1. t-ZrO2 (112) slab in vacuum (P42/nmc, 5 cation layers), indices in the a, b, c = 3.6, 3.6, 5.2 Å setting, adsorbate-free, no symmetry breaking allowed: r2SCAN+rVV10 (remark: not checked against measurements; keeps its phase only while its symmetry is held) bond length averaged over cation layer 1 as counted from each of the two surfaces 2.081 Å, bond length averaged over cation layer 2 as counted from each of the two surfaces 2.154 Å, bond length averaged over cation layer 3 as counted from each of the two surfaces 2.182 Å
2. a free-standing (011) film of 8 cation layers cut from polar orthorhombic (Pca21) HfO2, polar axis c, with 3 NH3 taken up on each face per 37 Å² cell: r2SCAN+rVV10 (remark: not checked against measurements) average bond length in cation layer 1 from the positive polar surface 2.109 Å, average bond length in cation layer 2 from the positive polar surface 2.140 Å, average bond length in cation layer 3 from the positive polar surface 2.112 Å, average bond length in cation layer 4 from the positive polar surface 2.118 Å, average bond length in cation layer 5 from the positive polar surface 2.115 Å, average bond length in cation layer 6 from the positive polar surface 2.120 Å